amorphous InGaZnO$_4$, Zn atom (bonded to 5 O; 3.82 Å from the defect) at an O vacancy holding two H (charge 0; as two H on metals; the missing O was bonded to 1 Ga and 3 Zn; nearest metals Zn at 1.7 Å, Zn at 1.9 Å, Zn at 2.5 Å, Ga at 3.1 Å and In at 3.4 Å)
functional: HSE06 on r2SCAN geometries
remark: such values missed their lab check; a learned potential made the glass
electric quadrupole interaction constant C_Q(⁶⁷Zn): -14.5 MHz